4H-SiC, (C_i–F_i) defect complex by DFT (r2SCAN) (remark: the host may rearrange around C_i–F_i(0)) -> binding energy of the complex for (C_i–F_i) (q = 0) from C_i (q = +1) + F_i (q = -1) (positive if bound) 1.33 eV
α-Al2O3 [R-3c], C on Al's site next to Si on Al's site by DFT (r2SCAN) (remark: C_Al–Si_Al(-2) has rearranged away from the named sites; the host may rearrange around C_Al–Si_Al(-2); the host may rearrange around C_Al(-3)) -> binding energy of the complex for (C_Al–Si_Al) (q = -2) from C_Al (q = -3) + Si_Al (q = +1) (positive if bound) 1.94 eV
zircon-type HfSiO4, (F_O–P_Si) defect complex by PBE0 (remark: the host may rearrange around F_O(-1); some electrons of P_Si(-3) may be the host's own) -> binding energy of the complex for (F_O–P_Si) (q = -4) from F_O (q = -1) + P_Si (q = -3) (positive if bound) 1.54 eV
cubic GaAs, (O_As–Si_As) defect complex by hybrid DFT (HSE06) (remark: the host may rearrange around O_As–Si_As(-2); the host may rearrange around O_As(-1)) -> binding energy of the complex for (O_As–Si_As) (q = -2) from O_As (q = -1) + Si_As (q = -1) (positive if bound) -0.11 eV